First-principles data

| Formula | Space group | Theory | Remark | Result |
|---|---|---|---|---|
| VP2O7 | C2/c, No. 15 | HSE06 | - | high-frequency relative permittivity 2.82; refractive index (RI) 1.68; birefringence 0.053; sub-gap reflectivity R 0.064; optical polarizability 10.9 Å³ per formula unit |
| Cs2Hg3Sn2S8 | P-1, No. 2 | HSE06 | - | high-frequency relative permittivity 4.85; refractive index (RI) 2.20; birefringence 0.165; sub-gap reflectivity R 0.141; optical polarizability 58.4 Å³ per formula unit |
| CaCuScSe3 | P21/m, No. 11 | HSE06 | - | high-frequency relative permittivity 7.02; refractive index (RI) 2.65; birefringence 0.249; sub-gap reflectivity R 0.204; optical polarizability 21.1 Å³ per formula unit |
| Ga3SiCN3 | Pm, No. 6 | r2SCAN | - | high-frequency relative permittivity 5.62; ε0 − ε∞ 4.44; refractive index (RI) 2.37; birefringence 0.047; sub-gap reflectivity R 0.165; optical polarizability 12.8 Å³ per formula unit |
| Sr3EuRhO6 | R-3c, No. 167 | r2SCAN and HSE06 | - | high-frequency relative permittivity 4.28; ε0 − ε∞ 10.2; refractive index (RI) 2.07; birefringence 0.235; sub-gap reflectivity R 0.121; optical polarizability 19.8 Å³ per formula unit |
| CsBaVS4 | Pnma, No. 62 | HSE06 | - | high-frequency relative permittivity 4.46; refractive index (RI) 2.11; birefringence 0.079; sub-gap reflectivity R 0.128; optical polarizability 25.8 Å³ per formula unit |
| BaSr(SeO3)2 | R-3, No. 148 | HSE06 | - | high-frequency relative permittivity 2.91; refractive index (RI) 1.71; birefringence 0.132; sub-gap reflectivity R 0.068; optical polarizability 16.7 Å³ per formula unit |
| BaAg2SiSe2S2 | C2, No. 5 | r2SCAN and r2SCAN+rVV10 | - | high-frequency relative permittivity 6.17; ε0 − ε∞ 5.53; refractive index (RI) 2.48; birefringence 0.185; sub-gap reflectivity R 0.181; optical polarizability 29.3 Å³ per formula unit |
| Ba2HfSe3S | Immm, No. 71 | HSE06 | - | high-frequency relative permittivity 6.53; refractive index (RI) 2.56; birefringence 0.116; sub-gap reflectivity R 0.191; optical polarizability 32.1 Å³ per formula unit |
| MgFeCrO4 | P4122, No. 91 | HSE06 | - | high-frequency relative permittivity 4.19; refractive index (RI) 2.05; birefringence 0.001; sub-gap reflectivity R 0.118; optical polarizability 9.13 Å³ per formula unit |
| BaAg2CuV2O8 | P-1, No. 2 | r2SCAN and HSE06 | - | high-frequency relative permittivity 4.23; ε0 − ε∞ 7.28; refractive index (RI) 2.06; birefringence 0.050; sub-gap reflectivity R 0.120; optical polarizability 23.7 Å³ per formula unit |
| AgGaTeS | I212121, No. 24 | r2SCAN and r2SCAN+rVV10 | has imaginary modes | high-frequency relative permittivity 7.97; refractive index (RI) 2.82; birefringence 0.064; sub-gap reflectivity R 0.227; optical polarizability 16.8 Å³ per formula unit; highest polar longitudinal optical phonon frequency 350 cm-1 |